We ran r2SCAN ΔSCF on r2SCAN+rVV10 geometries on a Hf atom (in C9H17HfN2; bonded to 2 N and 5 C, and to 2 Si of the surface) of the adsorbed product of the step HfCp(NMe2)3 → Hf(C5H5)(NMe2)2* + NMe2* on bare Si(100), with buckled dimers (p(2×2)) (coverage 0.85 per nm²) (remark: not checked against measurements; the product may have lower forms; less sure for a transition metal in a compound) and found that its initial-state part of the Hf 4f7/2 shift (relative to Hf bonded to 3 N and 5 C in gaseous HfCp(NMe2)3) is 2.53 eV.

When a Hf atom (in C9H24HfN3; bonded to 3 N, H and 2 C, and to N of the surface) of the adsorbed product of the step Hf(NEtMe)4 → Hf(NEtMe)3* + NEtMe* on bare β-Si3N4 (0001) surface (surface coverage 0.67 nm⁻²) is calculated with r2SCAN ΔSCF on r2SCAN+rVV10 geometries (remark: not checked against measurements; the surface is metastable, as it has a lower form; the product may have lower forms; less sure for a transition metal in a compound), the initial-state part of the Hf 4f7/2 shift (relative to Hf bonded to 4 N in gaseous Hf(NEtMe)4) is 3.72 eV.